Computed values

the dissociative (e,2e) ionization of gas-phase BH(NH₂)₂ to NH₂⁺ and neutral BH(NH₂) was studied in ωB97M-V//ωB97X-D3(BJ) (remark: not checked against measurements), where its reaction threshold energy from thermochemistry at 0 K equals 16.69 eV.

Within PBEsol on HSE06 geometries, the aluminum–fluorine complex (Al_Hf–Fᵢ) in monoclinic HfO₂ (charge -1, spin 1/2, about C1 symmetry, nucleus: Al with 5 O at 1.83 to 2.13 Å, part of the defect, 3.58 Å from the atom with the most spin) (remark: this charge is never the stable one; the isotropic part lacks core polarization) is found to have an isotropic component of the aluminum-27 hyperfine interaction of -0.23 MHz and a ²⁷Al dipolar hyperfine coupling b (A_∥ = a_iso + 2b) of 0.29 MHz.

The platinum interstitial (Ptᵢ) in low quartz (O₂Si) (charge -1, spin 1/2, about C1 symmetry, nucleus: O with 2 Si at 1.61 to 1.64 Å, 3.12 Å from the atom with the most spin) was studied in r2SCAN on HSE06 geometries (remark: this charge is never the stable one), where its quadrupolar coupling constant χ of oxygen-17 equals -5.27 MHz and its ∫(ρ↑ − ρ↓) dV over the atom's Voronoi cell equals 0.040 electrons.

An indium vacancy (V_In) in cubic In₂O₃ (charge +1, spin 1, on the In site with 6 O at a mean 2.19 Å, about C1 symmetry, nucleus: In with 6 O at 2.07 to 2.29 Å, 2.29 Å from the atom with the most spin) was studied in DD-PBE0 on HSE06 geometries (remark: a lower, rearranged state exists; the state is in doubt; the sign means little, as η is near 1), where its quadrupolar coupling constant C_Q of ¹¹⁵In equals 142 MHz.

the gas-phase dissociative ionization e⁻ + ZnEt(iBu) → ZnEt + iBu⁺ (rearranged) + 2 e⁻ was studied in B2GP-PLYP-D3(BJ)//ωB97X-D3(BJ) (remark: not checked against measurements), where its reaction threshold energy from thermochemistry at 0 K equals 9.34 eV.

The reaction Mg(py)* + 2 Cl* → Mg vacancy + MgCl2(py)(g) (py = pyridine) at a top Mg atom (originally bonded to 5 Cl) on MgCl2(10-14) (1.56 nm² cell) was studied in RPBE//r2SCAN+rVV10 (remark: not checked against measurements), where its E_des of the etch product equals 1.48 eV.

Cd on Ga's site in wurtzite GaN (P63mc) (in its lowest form at each charge) was studied in r2SCAN (remark: not checked against measurements), where its V_rel (q = -1, E_F = VBM) equals 8.5 Å^3, its relaxation volume ΔV_rel of the -1 charge state, Fermi energy at the conduction band edge equals 2.8 Å^3, its slope of defect formation energy vs. (001) biaxial tensile strain, charge state -1, Fermi level at VBM equals -134 meV/% and its strain coefficient of the formation energy for uniaxial stress along [100], tension positive, charge state q = -1, E_F = VBM equals -45 meV/%.

Vacancy-mediated molybdenum diffusion in Si₃Ti₅ (P6₃/mcm) (on Ti's site, paired with a vacancy of Ti, rich limits set by the pure elements or spontaneous vacancies, ignoring other compounds) was studied in r2SCAN (remark: this method missed its lab check; a lower path may be missing; diffusion in real samples may be far faster), where its Q with thermal equilibrium vacancies (Ti-rich limit) equals 6.01 eV and its Q with thermal equilibrium vacancies (Si-rich limit) equals 4.70 eV.

Within PBEsol ΔSCF on r2SCAN+rVV10 geometries, a surface Al atom (bonded to 6 Ru and 3 Al, and to N of the adsorbate; 0.1 Å above the adsorbate-free surface's top heavy atom) beside intact adsorbed NH on clean RuAl(110) (coverage 1.00 per nm²) (remark: its lab check passed, but had no case like this) is found to have an aluminum 2p3/2 core-electron binding energy shift (ΔCEBE) from the same level in the substrate of 0.41 eV.

Within ωB97M-V/SMD//B3LYP-D4 with 12 explicit outer waters, [In(H₂PO₄)₂(H₂O)₄]⁺ in aqueous solution (octahedral, singlet, ligand bound by 2 phosphoryl O, protonated at phosphoryl O ×4; ligand, in any protonation state: phosphate) is found to have a net IAO charge on the outer-sphere waters of 0.62 e.

the elementary step CH₂CH* + * → CH₂C* + H* on Al₃Ti(110) with Al termination was studied in RPBE//rev-vdW-DF2 (remark: not checked against measurements), where its reaction energy with each species adsorbed separately equals 0.11 eV.

Within r2SCAN + Boltzmann transport with electron-phonon scattering, CsCl-type LaIn (Pm-3m) (remark: this method missed its lab check; the lattice has imaginary phonons at 295 K in one or more functionals) is found to have an electron-phonon resistivity ρ_e-ph at T = 295 K of 50.4 μΩ-cm and a phonon-limited electron mean free path at 295 K, calculated as ρλ divided by the phonon-limited resistivity of 6.40 nm.